Within r²SCAN+D4, beta-KrF2 (P4_2/mnm, #136) is found to have a net magnetic moment μ of 0.00 μB/atom.

Ag2CdSiTe2Se2 (C2, #5) was studied in r²SCAN+rVV10, where its net magnetic moment μ equals 0.00 μB/atom.